Crystal & Space group & System & Method & Remark & ⁶⁹Ga principal hyperfine coupling constant (smallest in magnitude) [MHz] & Gallium-69 hyperfine parameter along the principal axis of second-strongest coupling [MHz] & Principal value of A(⁶⁹Ga) with the greatest magnitude [MHz] \\
\hline
wurtzite GaN & P6$_{3}$mc, no. 186 & Al$_{\mathrm{Ga}}$–F$_{\mathrm{N}}$ pair, charge +1, spin 1/2, about Cs symmetry, nucleus: Ga with 4 N at 1.94 to 1.95 Å, 3.13 Å from the atom with the most spin, mean of 2 alike & HSE06 & this charge is never the stable one; the isotropic part lacks core polarization & 50.8 & 51.4 & 58.7 \\
monoclinic Ga$_{2}$O$_{3}$ & - & Re$_{\mathrm{Ga}}$ center, charge +2, spin 1, on the Ga site with 6 O at a mean 2.00 Å, about C1 symmetry, nucleus: Ga with 4 O at 1.82 to 1.87 Å, 3.4 Å from the atom with the most spin & HSE06 & the isotropic part lacks core polarization & 24.2 & 24.5 & 30.0 \\
zinc-blende GaAs & F-43m & W on Ga's site, charge 0, spin 1/2, about D2d symmetry, nucleus: Ga with 4 As at 2.45 to 2.46 Å, 8.02 Å from the atom with the most spin, mean of 4 alike & HSE06 & the ground state is unsure; the isotropic part lacks core polarization & 5.70 & 5.74 & 6.91 \\